Simulation summary

| crystal | case | method | remark | result |
|---|---|---|---|---|
| supported Pd_3 cluster on bare c-TaN(100) with a distorted substrate | lowest-energy geometry found, no chemical reaction with the support | r2SCAN+rVV10 | this method missed its lab check; the slab's magnetism may be an artefact; this method wrongly makes the bulk metal magnetic; a soft, vacancy-free slab, unlike the real crystal | energy per metal atom referenced to the bulk phase of the metal 0.70 eV |
| 3-atom magnesium nucleus on the clean InP(110) surface | lowest-energy geometry found, no chemical reaction with the support | DFT-PBEsol | the same calculation in r2SCAN+rVV10 missed its lab check; may include a change of the surface itself; the flat form isn't level | energy per metal atom referenced to the bulk phase of the metal 0.03 eV; energy released per atom on forming the adsorbed cluster from free gas-phase atoms (positive if exothermic) 1.69 eV |
| 5-atom Pd nanocluster on the (101) face of α-cristobalite SiO2 carrying 2.4 Me3SiO groups/nm² and 2.4 OH groups/nm² | lowest-energy geometry found, no chemical reaction with the support | DFT-PBEsol | the same calculation in r2SCAN+rVV10 missed its lab check; may include a change of the surface itself; an atom lies within the surface; the program warned about an electronic state; a cluster reacted with the surface in this method; the flat form isn't level | energy per metal atom referenced to the bulk phase of the metal 1.94 eV; energy released per atom on forming the adsorbed cluster from free gas-phase atoms (positive if exothermic) 2.51 eV |
| 3-atom cobalt nucleus on the clean AlN(10-10) surface | lowest-energy geometry found, no chemical reaction with the support | r2SCAN+rVV10 | this method missed its lab check; the reference is hcp Co, though this method puts fcc lower | energy per metal atom referenced to the bulk phase of the metal 1.54 eV |
| cluster of 3 Ru atoms on the 2×1-reconstructed Si(100) surface with one Cl adsorbed on each dimer atom | lowest-energy structure found, surface reactions included | DFT-PBEsol | the same calculation in r2SCAN+rVV10 missed its lab check; may include a change of the surface itself; an atom lies within the surface; it reacts with the surface, and a lower structure may well be missing | energy per metal atom referenced to the bulk phase of the metal 0.79 eV |
| Pd_4 cluster supported on bare rutile TiO2(110) | lowest-energy geometry found, no chemical reaction with the support | r2SCAN+rVV10 | this method missed its lab check; this method wrongly makes the bulk metal magnetic; depends on the slab's thickness | energy per metal atom referenced to the bulk phase of the metal 1.58 eV |